Calculated properties

SrLaPt10 in Pmmm, orthorhombic by r2SCAN -> average volume of strontium atoms by Bader partitioning 17.0 Å^3, average volume of lanthanum atoms by Bader partitioning 19.9 Å^3, average volume of platinum atoms by Bader partitioning 18.7 Å^3
TcRu in P-6m2, hexagonal by r2SCAN -> Tc 4d PDOS at EF (states/eV/Tc atom) 0.84, Ru 4d PDOS at EF (states/eV/Ru atom) 0.65
LaMnCuC in P4/nmm, tetragonal by r2SCAN -> unscreened plasma frequency 1.50 eV, r.m.s. Fermi speed 2.17 ×10⁵ m/s, figure of merit ρ0λ 51.6 ×10⁻¹⁶ Ω m², ωp,min 0.99 eV, largest principal plasma frequency 1.70 eV, ρλ product along the best axis 42.2 ×10⁻¹⁶ Ω m²
Hf2N in Pnnm, orthorhombic by r2SCAN -> shear modulus 119 GPa, E-modulus 298 GPa, transverse contraction ratio 0.25, mass per unit volume 13.4 g/cm³, incompressibility K 199 GPa, universal elastic anisotropy index 0.57
Cu3ZnCr4O12 in Im-3, cubic by r2SCAN+U -> highest O NQR frequency 1.20 MHz
Ba3BiPd2O9 in C2/c, monoclinic by r2SCAN -> mass per unit volume 7.36 g/cm³
SrPbSiO4 in P212121, orthorhombic by r2SCAN -> dNN(Si–O) 1.62 Å, dNN(Pb–O) 2.27 Å, dNN(Sr–O) 2.50 Å
Nb4C3N in P2/c, monoclinic by r2SCAN -> color coordinate L* 82, colour parameter a* 2, b* (CIELAB color) 21, C* (CIELAB color) 21
Na2InVCl6 in P1 by r2SCAN+U+rVV10 shifted to the HSE06 gap -> principal refractive index at 589 nm (axis inclined 38° to c) 1.66, principal refractive index at 589 nm (axis inclined 53° to c) 1.72, refractive index at 589 nm for light polarized at 35° to b 1.87
KAgCu2Cl4 in I222, orthorhombic by r2SCAN+rVV10 -> average volume of potassium atoms by Bader partitioning 19.9 Å^3, average volume of silver atoms by Bader partitioning 21.1 Å^3, average volume of copper atoms by Bader partitioning 16.5 Å^3, average volume of chlorine atoms by Bader partitioning 27.7 Å^3
Ba2CaTe3 in Fddd by r2SCAN+rVV10 -> E above hull 32 meV per atom, cohesive energy per atom 4.38 eV per atom, mass per unit volume 4.91 g/cm³, formation enthalpy with spin-orbit coupling -2.013 eV per atom
K2UPuTe4 in P2/m by r2SCAN+rVV10 -> magnetic moment 1.0 Bohr magnetons per atom
Ag3Au2Bi2 in C2/m, monoclinic by r2SCAN -> ⟨q_Bader⟩(Ag) 0.05 e, ⟨q_Bader⟩(Au) -0.52 e, ⟨q_Bader⟩(Bi) 0.44 e
NaLi3Zr2S6 in C2/m by r2SCAN -> main component Vzz of the EFG tensor at Na -0.33 ×10²¹ V/m², η of the EFG at Na 0.95, size of the Na NMR quadrupolar coupling CQ 0.828 MHz, highest Na NQR frequency 0.472 MHz, main component Vzz of the EFG tensor at Zr -2.94 ×10²¹ V/m², η of the EFG at Zr 0.27
GdFeO3-type YTiO3 by r2SCAN+U -> energy separation between the spin-up and spin-down valence band maxima 3.06 eV, energy separation between the spin-up and spin-down conduction band minima 0.53 eV
Ba2Pt3AgBi4 in P-4m2, tetragonal by r2SCAN+rVV10 -> color coordinate L* 71, colour parameter a* 0.00, b* (CIELAB color) -3, C* (CIELAB color) 3
La3Pd2Sn2 in Pbcm by r2SCAN -> magnetic moment 0.1 Bohr magnetons per atom
TiBi4 in P4/mcc, tetragonal by r2SCAN+rVV10 -> width of the hyperbolic frequency range 0.00 eV, mean interband ε″ (800–2500 nm) 40
TlPbSeCl in R3m, rhombohedral by r2SCAN shifted to the HSE06 gap + spin-orbit coupling -> n(E ⊥ c) at 589 nm 3.48, refractive index at 589 nm for light polarized along c 3.41
MgAu5Zn in P4/mmm, tetragonal by r2SCAN (remark: metallic, and in good metals electrons carry most of the heat) -> B/G ratio 6.56, longitudinal speed of sound 3.17 km/s, transverse acoustic velocity 1.13 km/s, average sound velocity 1.28 km/s, Debye temperature 146 K, minimum lattice contribution to the thermal conductivity 0.44 W/mK
Tl2Cu2TiTe4 in C222, orthorhombic by r2SCAN+rVV10 -> number of 6s electrons per thallium atom in filled states 1.9, band center ε_6s − E_VBM of occupied Tl states -5.26 eV, number of 6p electrons per thallium atom in filled states 1.0, number of 3d electrons per copper atom in filled states 9.8, band center ε_3d − E_VBM of occupied Cu states -2.44 eV, number of 3d electrons per titanium atom in filled states 2.9
MgRh2Zn in Fm-3m by r2SCAN -> ⟨q_Bader⟩(Mg) 1.59 e, ⟨q_Bader⟩(Rh) -0.96 e, ⟨q_Bader⟩(Zn) 0.33 e
RbNdSnBr6 in P312, trigonal by r2SCAN+rVV10 -> main component Vzz of the EFG tensor at Br -9.95 ×10²¹ V/m², η of the EFG at Br 0.80, size of the Br NMR quadrupolar coupling CQ 74.3 MHz, highest Br NQR frequency 41.0 MHz
HgAlICl4 in C2/m, monoclinic by r2SCAN+rVV10 -> ⟨q_Bader⟩(Hg) 0.69 e, ⟨q_Bader⟩(Al) 2.46 e, ⟨q_Bader⟩(I) -0.08 e, ⟨q_Bader⟩(Cl) -0.77 e